{"compound": "Si-site Ti at the symmetric tilt grain boundary with (112) boundary plane and [1-10] tilt axis in C11b MoSi₂", "system": "substitutional at a Si site 2.8 Å from the GB plane, one solute per 0.82 nm²", "method": "r²SCAN", "remark": "not checked against measurements", "segregation energy relative to a substitutional site in bulk MoSi₂ (negative = favorable segregation) [eV]": -0.52}
{"compound": "Cl substituting for Mo at the coincidence interface of tetragonal MoSi2(110) with bcc Ta(110)", "system": "Γ = 1/1.06 atoms/nm², 3:7 interface supercell, twisted by 24.7°, Ta lattice strained 1.4% and -3.1%", "method": "RPBE", "remark": "not checked against measurements; an idealized interface, with no sites tried inside the Ta; a lower, rearranged form isn't counted", "lowest segregation energy, referenced to a substitutional site in bulk MoSi₂ (negative values favour segregation) [eV]": -2.64}
{"compound": "Mo substituting for Si at the coincidence interface of tetragonal MoSi2(110) with Si-terminated 3C-SiC(111)", "system": "substituting on the most compressed Si site, one antisite atom per 0.71 nm², matched at 4:9 surface cells, rotated by 0.1°, SiC strained by -2% and -2.3%", "method": "r²SCAN", "remark": "not checked against measurements; an idealized interface, with no sites tried inside the SiC", "segregation energy relative to a substitutional site in bulk MoSi₂ (negative = favorable segregation) [eV]": -0.76}
{"compound": "substitutional S on Mo sites at the MoSi₂(110)/TiN(111) interface (tetragonal MoSi₂, Ti-terminated TiN)", "system": "solute on an Mo site 0.5 Å from the interface, one per 0.71 nm², 4:9 cell match, 0.1° rotation, TiN strain 0.9% and 0.6%", "method": "r²SCAN", "remark": "not checked against measurements; an idealized interface, with no sites tried inside the TiN; the solute relaxes over 1 Å off that site", "segregation energy relative to a substitutional site in bulk MoSi₂ (negative = favorable segregation) [eV]": -2.26}
{"compound": "S substituting for Si at the coincidence interface of tetragonal MoSi2(110) with Ta-terminated WC-type TaN(0001)", "system": "one solute atom per 0.71 nm², matched at 4:9 surface cells, rotated by 0.1°, TaN strained by 2.8% and 2.5%", "method": "RPBE", "remark": "not checked against measurements; an idealized interface, with no sites tried inside the TaN", "lowest segregation energy, referenced to a substitutional site in bulk MoSi₂ (negative values favour segregation) [eV]": -0.97}
{"compound": "Si substituting for Mo at the coincidence interface of tetragonal MoSi2(110) with Ru(0001)", "system": "substituting on the most compressed Mo site, one antisite atom per 1.24 nm², matched at 7:19 surface cells, rotated by 4.2°, Ru strained by 1.6% and 1.3%", "method": "r²SCAN", "remark": "not checked against measurements; an idealized interface, with no sites tried inside the Ru; a lower structure may exist; a lower, rearranged form isn't counted", "segregation energy relative to a substitutional site in bulk MoSi₂ (negative = favorable segregation) [eV]": -3.41}
{"compound": "S substituting for Mo at the coincidence interface of tetragonal MoSi2(110) with Ti(0001)", "system": "Γ = 1/0.71 atoms/nm², 4:9 interface supercell, twisted by 0.1°, Ti lattice strained 2.8% and 2.5%", "method": "r²SCAN", "remark": "not checked against measurements; an idealized interface, with no sites tried inside the Ti", "lowest segregation energy, referenced to a substitutional site in bulk MoSi₂ (negative values favour segregation) [eV]": -4.69}
{"compound": "As substituting for Si at the coincidence interface of tetragonal MoSi2(110) with β-Si3N4(0001)", "system": "substituting on the most open Si site, one solute atom per 0.53 nm², matched at 3:1 surface cells, rotated by 29.9°, Si3N4 strained by 3.1% and 2.8%", "method": "r²SCAN", "remark": "not checked against measurements; an idealized interface, with no sites tried inside the Si3N4", "segregation energy relative to a substitutional site in bulk MoSi₂ (negative = favorable segregation) [eV]": -0.94}
{"compound": "Mo substituting for Si at the coincidence interface of tetragonal MoSi2(110) with two sheets of graphene", "system": "antisite coverage 1 atom per 0.71 nm², 4 surface cells matched to 13, twisted by 13.9°, graphene lattice strained 2.1% and 1.8%", "method": "r²SCAN+rVV10", "remark": "not checked against measurements; an idealized interface, with no sites tried inside the graphene; the antisite atom relaxes over 1 Å off that site", "lowest segregation energy, referenced to a substitutional site in bulk MoSi₂ (negative values favour segregation) [eV]": -3.12}
{"compound": "Cl substituting for Mo at the metastable form of the coincidence interface of tetragonal MoSi2(110) with O-terminated α-quartz SiO2(0001)", "system": "solute on an Mo site 0.5 Å from the interface, one per 1.59 nm², 9:7 cell match, 19° rotation, SiO₂ strain 4.4% and 4%", "method": "r²SCAN", "remark": "not checked against measurements; an idealized interface, with no sites tried inside the SiO2; the partner has distorted; the clean interface may be only metastable; a lower, rearranged form isn't counted; the host has moments that may be an artifact; the solute relaxes over 1 Å off that site", "segregation energy relative to a substitutional site in bulk MoSi₂ (negative = favorable segregation) [eV]": -7.00}
{"compound": "Mo substituting for Si at the coincidence interface of tetragonal MoSi2(110) with N-terminated wurtzite AlN(000-1)", "system": "one antisite atom per 0.71 nm², matched at 4:9 surface cells, rotated by 0.1°, AlN strained by -2.8% and -3.1%", "method": "RPBE", "remark": "not checked against measurements; an idealized interface, with no sites tried inside the AlN", "lowest segregation energy, referenced to a substitutional site in bulk MoSi₂ (negative values favour segregation) [eV]": -3.38}